Simulation summary

MnFePd2 in No. 123 / r2SCAN / mass density 9.43 g/cm^3 / energy relative to competing phases 54 meV atom⁻¹ / cohesive energy per atom 4.31 eV atom⁻¹ / electronic DOS g(E_F) 0.76 per eV per atom
CrReF7 in No. 4 / r2SCAN+U+rVV10 / mass density 5.14 g/cm^3 / electronic DOS g(E_F) 0.365 per eV per atom
Ti2Ni3Bi3 in Cc / r2SCAN+rVV10 / mass density 9.39 g/cm^3 / energy relative to competing phases 68 meV atom⁻¹ / cohesive energy per atom 4.27 eV atom⁻¹ / electronic DOS g(E_F) 0.50 per eV per atom
BaSrIn2Se5 in No. 36 / r2SCAN / mass density 5.44 g/cm^3 / energy relative to competing phases 55 meV atom⁻¹ / cohesive energy per atom 3.82 eV atom⁻¹
TiBO3 in C2/c / r2SCAN+U / mass density 3.73 g/cm^3 / energy relative to competing phases -44 meV atom⁻¹
Y3CrN5 in No. 129, no spin / r2SCAN / mass density 4.97 g/cm^3 / cohesive energy per atom 5.80 eV atom⁻¹
CoAgAs in P-62m / r2SCAN+rVV10 / mass density 9.11 g/cm^3 / energy relative to competing phases 319 meV atom⁻¹ / cohesive energy per atom 3.57 eV atom⁻¹ / electronic DOS g(E_F) 0.43 per eV per atom
TaVPt6 in P4/mmm / r2SCAN / mass density 19.13 g/cm^3 / energy relative to competing phases 11 meV atom⁻¹ / cohesive energy per atom 6.47 eV atom⁻¹ / electronic DOS g(E_F) 0.55 per eV per atom
orthorhombic perovskite SrTcO3 in No. 62 / PBEsol / mass density 6.43 g/cm^3 / energy relative to competing phases -26 meV atom⁻¹
manganese monogermanide in No. 194 / r2SCAN / mass density 6.50 g/cm^3 / energy relative to competing phases 30 meV atom⁻¹ / cohesive energy per atom 3.68 eV atom⁻¹ / electronic DOS g(E_F) 0.27 per eV per atom
Mg2MnNi4Al in No. 139 / r2SCAN / mass density 5.98 g/cm^3 / cohesive energy per atom 3.89 eV atom⁻¹ / electronic DOS g(E_F) 0.426 per eV per atom
Cr3MnAl2 in P4mm / r2SCAN / mass density 5.37 g/cm^3 / cohesive energy per atom 3.63 eV atom⁻¹ / electronic DOS g(E_F) 0.436 per eV per atom
GaTiN in No. 156 / r2SCAN / mass density 5.73 g/cm^3 / energy relative to competing phases 523 meV atom⁻¹ / cohesive energy per atom 4.88 eV atom⁻¹ / electronic DOS g(E_F) 0.41 per eV per atom
NiCoO2 in No. 166 / r2SCAN / mass density 6.73 g/cm^3 / energy relative to competing phases 63 meV atom⁻¹ / cohesive energy per atom 4.89 eV atom⁻¹
ZnNi2GeO5 in No. 63 / r2SCAN+U / mass density 6.20 g/cm^3 / energy relative to competing phases 35 meV atom⁻¹
HfTi3O5 in Cc / r2SCAN+U / mass density 6.53 g/cm^3